Calculated properties

PBE gives PtAu (space group Imma) a density of states within about 0.4 eV of the Fermi energy of 0.709 states/eV per atom.
PBE gives Ta4AlC3 MAX phase (+1.2% isotropic strain within the (0001) plane) a density of states within about 0.4 eV of the Fermi energy of 0.300 states/eV per atom.
WC gives W3ReS8 (space group P-6m2) a density of states within about 0.4 eV of the Fermi energy of 0.247 states/eV per atom.
PBE predicts that Pt3Pd5Ge8 (space group Pm) (under biaxial strain of +1% in the (100) plane, other dimensions fixed) has a density of states within about 0.4 eV of the Fermi energy of 0.322 states/eV per atom, an E_strained − E_unstrained of 2.593 meV/atom and a direction-averaged in-plane stress σip (positive for tension) of 2.633 GPa.
r²SCAN+rVV10 predicts that ordered WVS3.5Se0.5 (space group Pm) has a density of states within about 0.4 eV of the Fermi energy of 0.184 states/eV per atom, a spin polarisation near the Fermi level of -39.89 % and a maximum site-projected spin moment of 0.958 Bohr magnetons.
PBEsol gives AuAg2Cu2In7 (space group P2) a density of states within about 0.4 eV of the Fermi energy of 0.358 states/eV per atom.
r2SCAN gives W3HfSe6Te2 (space group P3m1) a density of states within about 0.4 eV of the Fermi energy of 0.104 states/eV per atom.
PBEsol predicts that TiTa3Co8 (space group P-4m2) has a density of states within about 0.4 eV of the Fermi energy of 1.398 states/eV per atom, a spin polarisation near the Fermi level of -10.45 % and a maximum site-projected spin moment of 0.322 Bohr magnetons.
LDA predicts that Nb2WCN2 (space group Ima2) has a density of states within about 0.4 eV of the Fermi energy of 0.137 states/eV per atom.
r2SCAN predicts that ZrTi3S8 (space group C222) has a density of states within about 0.4 eV of the Fermi energy of 0.129 states/eV per atom.
r2SCAN gives Nb7WCN5 (space group Amm2) a density of states within about 0.4 eV of the Fermi energy of 0.396 states/eV per atom.
rVV10 predicts that HgSn2ZnO4 (space group P4/nmm) has a density of states within about 0.4 eV of the Fermi energy of 0.201 states/eV per atom.